Simulation summary

Task: estimate the GGA-PBEsol result for BiRuTi2O6 in R3 (remark: doubtful: it includes the strain energy of another functional's geometry).
Answer: formation enthalpy -1.96 eV atom⁻¹

Q: What does GGA-PBEsol give for Sn3Si2C3 in Pm?
A: The formation enthalpy is 0.58 eV atom⁻¹.

Q: What does GGA-PBE give for HfIrSi2 in Pmma?
A: The formation enthalpy is -0.52 eV atom⁻¹.

Q: What does GGA-PBEsol give for MnZnSe2 in P-6m2?
A: The formation enthalpy is -0.31 eV atom⁻¹.

Q: What does r²SCAN give for Ca2TiSnO6 in P4/mmm?
A: The formation enthalpy is -2.88 eV atom⁻¹.

Task: estimate the GGA-PBE result for In2GaAsSb2 in P3m1.
Answer: formation enthalpy -0.15 eV atom⁻¹

Q: What does MACE-MPA-0 (machine-learned potential) give for TaTiSi2 in R-3m?
A: The formation enthalpy is -0.30 eV atom⁻¹.

Task: estimate the GGA-PBE result for Eu2HgIn in Fm-3m.
Answer: formation enthalpy -0.53 eV atom⁻¹

Task: estimate the PBE+U result for NaTlNiO2 in P2_1/c.
Answer: formation enthalpy -1.06 eV atom⁻¹

Task: estimate the GGA-PBEsol result for Cu4NCl in P-43m.
Answer: formation enthalpy 0.30 eV atom⁻¹

Q: What does GGA-PBE give for Mg3Zn4O7 in R3m (R3m order with 14% unlike pairs)?
A: The formation enthalpy is -1.95 eV atom⁻¹.

Task: estimate the GGA-PBEsol result for MnFeCo3Ni3 in P-4m2.
Answer: formation enthalpy -0.02 eV atom⁻¹

Task: estimate the PET-MAD-S 1.6 (machine-learned potential) result for Hf3NbN4 in C2/m (C2/m ordering, 46% unlike pairs).
Answer: formation enthalpy -1.75 eV atom⁻¹

Q: What does MACE-MPA-0 (machine-learned potential) give for Re3Ir5 in Pmm2?
A: The formation enthalpy is -0.14 eV atom⁻¹.

As measured, ZrO2 (monoclinic, P21/c) has a formation enthalpy of -258.1 kcal/mol.
Task: estimate the LDA result for rutile-type zirconia (remark: doubtful: it includes the strain energy of another functional's geometry).
Answer: formation enthalpy -3.73 eV atom⁻¹

Q: What does PET-OMat-S (machine-learned potential) give for ordered Zr0.25Ti0.75N in Cmmm?
A: The formation enthalpy is -1.75 eV atom⁻¹.